Simulation summary

Within PBEsol on HSE06 geometries, As on Si's site next to interstitial F in alpha-quartz SiO2 [P3221] (charge +1, spin 1/2, about C1 symmetry, nucleus: Si with 4 O at 1.59 to 1.65 Å, 2.88 Å from the atom with the most spin) is found to have a net spin within the atom's Voronoi cell of 0.003 electrons.
Within DD-PBE0, amorphous InGaZnO$_{4}$ containing one interstitial O$_{2}$ molecule (site next to a void, relaxing at q = 0 to triplet O$_{2}$ with no O–metal bonds, Fermi level at the CBM, referenced to gas-phase O$_{2}$) (remark: a learned potential made the glass; not checked against measurements, and a related check on crystals missed; without dispersion; one site in one model; includes a lasting rearrangement of the glass) is found to have a formation energy at charge 0 of 1.17 eV.
Within r2SCAN-D4//ωB97X-D3(BJ), the gas-phase dissociative ionization e⁻ + CF3CHFCF3 → CF3CHFCF2⁺ + F + 2 e⁻ (parent molecule: 1,1,1,2,3,3,3-heptafluoropropane) is found to have a thermochemical threshold at 0 K of 13.85 eV.
The recoil ejection of SiCl from the surface of (111) face of silicon with Cl at a coverage of 2.6 nm⁻² substituting for H in an original termination of one H per outermost atom (recoil: 9.603 eV to whole SiCl, direction: outward normal, Si-Si bonds to surface: 3, depth of group's Si below highest atom: 2.08 Å, cell: 1.15 nm², temperature: 0 K, one trajectory) was studied in r2SCAN molecular dynamics, where its strongest force attracting the SiCl species back towards the surface equals 4.88 eV/Å, its outward normal displacement Δz of SiCl at the force maximum equals 1.18 Å, its polar angle of the SiCl flight direction upon escape from the surface equals 1 °, its in-plane COM kinetic energy of the outgoing SiCl as it escapes the surface equals 0.00 eV, its internal kinetic energy of SiCl at the moment of escape equals 0.24 eV and its kinetic energy E$_{k}$ of the slab as the SiCl comes free of the surface equals 1.32 eV.
Within B2GP-PLYP-D3(BJ)//ωB97X-D3(BJ), gaseous GeHBr3 (name: tribromogermane) is found to have an ionization energy without geometry relaxation of 10.58 eV.
An ordered monolayer of the carboxylic acid C3H6O2 (R-COOH → RCOO* + H*, R = ethyl, H* on a surface anion) on bare α-Al2O3(0001) (5.11 molecules per nm², 1 per cell) was studied in r2SCAN+rVV10 on rev-vdW-DF2 geometries (remark: this kind of calculation missed its lab check; such changes were mostly too negative), where its work function change upon coating (vacuum level shift, no band bending) equals -0.54 eV.
The reaction MoOCl4 → MoOCl3* + Cl* at a full inhibitor layer of acetic acid (bound by AcOH → C2H3O* + O* + ½ H2; 3.9 per nm²), less one molecule per cell, on clean Mo(110) surface (supercell area of 1.54 nm²) was studied in r2SCAN+rVV10 (remark: not checked against measurements), where its ΔE$_{r}$ for forming the adsorbed products from the non-interacting reactants equals -4.40 eV.
Within r2SCAN, a substitutional H impurity at the As site in cubic BAs [F$\bar{4}$3m, #216] (q = -1, S = 1/2, H displaced from the lattice site) is found to have an off-centre shift of hydrogen relative to the lattice site of 0.93 Å.
Within r2SCAN+rVV10, a freestanding (110)-oriented film of rocksalt MgO (Fm-3m, 10 cation layers thick) ((2×2) cell, 2 NH$_{3}$(ads)/50 Å² on each side) (remark: not checked against measurements) is found to have an in-plane surface stress τ in the direction of the 5.92 Å cell vector (positive in tension) of -2.80 N/m, a surface stress component perpendicular to the 5.92 Å axis (positive in tension) of 0.48 N/m and a shear surface stress along the 5.92 Å cell edge (absolute value) of 0.00 N/m.
Al-doped rutile TiO$_{2}$ with 2 Al replacing Ti and 1 O vacancy per 8 formula units (stress-free Cm structure, most stable atomic arrangement found) was studied in HSE06 on r2SCAN+rVV10 geometries (remark: not checked against measurements; a lower form of the rutile cell exists), where its calculated E$_{gap}$ equals 3.8 eV.
Mo lattice sites left vacant at random in Mo$_{2}$N [I4$_{1}$/amd, #141] (defect-to-lattice-site ratio 12.0:100, corresponding to 18% of the molybdenum positions) was studied in LDA on PBEsol geometries (remark: the perfect host distorts too; even the perfect host changes shape in PBEsol, so it may not keep this structure), where its Fermi-level DOS per atom equals 0.53 states/(eV atom).
An O atom (bonded to 1 In and 3 Zn at 1.94 to 2.21 Å) in amorphous 1:1:4 indium-gallium-zinc oxide (defect-free, melt-quenched sample 3) was studied in r2SCAN (remark: such values missed their lab check; a learned potential made the glass; the sign means little, as η is near 1), where its electric quadrupole coupling constant C_Q of the O-17 nucleus equals -2.63 MHz and its EFG tensor asymmetry equals 0.95.
Within r2SCAN + SOC, orthorhombic AuTe₂Cl [Cmcm, #63] (r2SCAN structure, axes a < c < b) (remark: without dispersion, so weakly bound layers or chains may lie too far apart; its Fermi surface is small, so slight doping could change this greatly) is found to have a ballistic conductance per unit area across the (111) plane of 0.0531 ×10¹⁵ S/m².
Within HSE06, Co at an interstitial site in anatase TiO$_{2}$ (remark: a lower state may be missing; less sure for a partly filled d or f shell; a charge may not be stable; an unsure finite-size correction; the host's gap is unsure; this method missed its lab check) is found to have a transition level (5+/4+) above E$_{v}$ of 0.17 eV and a transition level (5+/4+) below E$_{c}$ of 3.51 eV.
Within r2SCAN, Al [Fm$\bar{3}$m, #225] (pulled along [111] under a steady isostatic pressure of 8 GPa, otherwise free to deform, stress and strain zeroed after pressurization) (remark: not checked against measurements; in r2SCAN an instability sets in before the peak) is found to have a tensile σ$_{ideal}$ (first true-stress peak) of 20.0 GPa and an engineering strain corresponding to the ideal tensile strength of 27.5 %.
Within r2SCAN+rVV10, the reaction [C4H7O]* + Hf(NMe2)4 → NMe2* + [C4H7O]Hf(NMe2)3* (Hf(NMe2)4 = tetrakis(dimethylamido)hafnium) at a full inhibitor layer of butanal (bound by butanal → C4H7O* + ½ H2; 4.0 per nm²) on clean W(110) surface (supercell area of 1.48 nm²) (remark: not checked against measurements; from a constrained structure, not a true saddle) is found to have an E$_{TS}$ − E(separated reactants) of 3.04 eV and a transition-state energy relative to the adsorbed state of 3.75 eV.